Simulation summary

With PBE+D3(BJ), we obtain for substitutional As on the Se site in NbMoS3Se (space group P3m1, #156) (1 in 4) a lattice constant a of 3.223 Å, a lattice constant c of 12.27 Å, a mean distance from the doped site to its 3 nearest neighbours of 2.708 Å and a change in volume per atom of -0.721 %.

With SevenNet-0+D3(BJ) (machine-learned potential), we obtain for substitutional Sb on the Se site in MoSeTe (space group P-6m2, #187) (1 in 8) a substitution energy of 0.91 eV.

With DFT (PBE), we obtain for the (10-10) surface of PdNi2 (space group P-3m1) (4.6 Å film) a mean distance to the nearest neighbour of 2.429 Å, a distance between the film's outermost nuclei of 3.252 Å and a shortest distance between two atoms of 2.366 Å.

With r2SCAN meta-GGA, we obtain for the (001) surface of NbWTi2O8 (space group Immm) (10.2 Å film) a surface energy of 0.89 J/m².

With DFT-LDA, we obtain for ordered ZnS0.6Se0.4 (space group R3m, #160) a volume of 19.7 Å³ per atom.

Calculations on the (001) surface plane of Cu (copper) (space group Fm-3m, #225) (14.3 Å film) with revPBE yield a work function of 4.39 eV. As measured, the (001) surface of Cu (Fm-3m) has a work function of 4.59 eV (fcc, single crystal, (001) face).

With DFT (PBE), we obtain for the (100) surface plane of ordered Sn0.5Si0.5 (space group Pmma, #51) (8.4 Å film, hydrogen-capped) a calculated smallest direct gap of 1.157 eV.

Calculations on the (100) surface plane of CdHfAs2O8 (space group I-4m2, #119) (3.4 Å film) with MACE-MPA-0 (machine-learned potential) yield a surface energy of 0.51 J/m².

Calculations on a (0001)-oriented film of Zr3Al (about 10 Å thick, with Na for the outermost Zr) with DFT (PBEsol) yield a mean distance to the nearest neighbour of 2.960 Å, a height between the outermost atoms of 8.312 Å and a distance from a replaced site to the nearest atom of the rest of the film of 3.121 Å.

With DFT (PBE), we obtain for CoAg (space group R-3m, #166) a volume of 14.6 Å³ per atom.

Calculations on the (010) surface plane of ordered Hf0.5Ti0.5C (space group Pmmn, #59) (4.5 Å film) with DFT (PBE) yield a density of states within about 0.2 eV of the Fermi level of 0.153 states/eV per atom.

With DFT (PBEsol), we obtain for a neutral interstitial B atom in simple cubic germanium (32-atom cell) a density of states within about 0.4 eV of the Fermi level of 0.440 states/eV per atom.

With vdW-DF-cx, we obtain for Cd substituting for Ga (site 2 of 2) in ScGa2AlO6 (space group R3) (1 in 8) a largest spin moment on one atom of 0.101 μB.

Calculations on the neutral S vacancy (next to 2 Hf and 1 Zr) in ordered Hf0.5Zr0.25Ti0.25S2 (space group P2/m, #10) (24-atom cell) with PBE+D3(BJ) yield a mean outward shift of the defect site's first shell of neighbours of 0.049 Å and a largest shift of a host atom of 0.083 Å.

Calculations on substitutional Pb on the Al site in MoAlB (space group C2/c, #15) (1 in 10) with r2SCAN meta-GGA yield a density of states within about 0.4 eV of the Fermi level of 0.233 states/eV per atom.

With DFT-LDA, we obtain for otavite (CdCO3) (space group R-3c) a hole mass (harmonic mean over directions) of 1.552 m_e.

Calculations on substitutional Ge on the Sb site in BiSbSeTe2 (space group R3m, #160) (1 in 7) with rev-vdW-DF2 yield a lattice constant a of 4.248 Å, a lattice constant c of 30.39 Å, a mean distance from the doped site to its 6 nearest neighbours of 2.968 Å and a change in volume per atom of -1.097 %.

With DFT-LDA, we obtain for the neutral S vacancy (next to 3 Sn) in ZrSn3S8 (space group R-3m, #166) (24-atom cell, from the pure elements) (remark: doubtful: it includes the strain energy of another functional's geometry) a formation energy of 1.34 eV.

Calculations on the (010) surface plane of Hf2TiCN2 (space group Imm2, #44) (4.5 Å film) with DFT-LDA yield a calculated band gap of 0.00 eV.

Calculations on Br substituting for Se (site 4 of 4) in a sheet of BiSb3Se4Te2 (1 in 8) with HSE06 hybrid DFT (remark: doubtful) yield a net spin moment of the cell of 0.500 μB and a largest spin moment on one atom of 0.044 μB.

Calculations on the (010) surface of BiSbTe4 (space group C2/m) (4.6 Å film) with DFT (PBEsol) yield an ionization potential of 4.00 eV.

With DFT (PBEsol), we obtain for ordered TlBr0.5Cl0.5 (space group P4/mmm, #123) a density of 6.498 g/cm³, a mean distance to the nearest neighbour of 3.223 Å, a mean distance from Br to its 6 nearest neighbours of 3.223 Å and a mean distance from Cl to its 6 nearest neighbours of 3.223 Å.

With PBE+D3(BJ), we obtain for ordered WS1.5Se0.5 (space group Pm, #6) a volume of 18.0 Å³ per atom.

Calculations on NbVC2 (space group R-3m, #166) with DFT (PBEsol) yield a lattice constant a of 3.048 Å and a lattice constant c of 14.77 Å.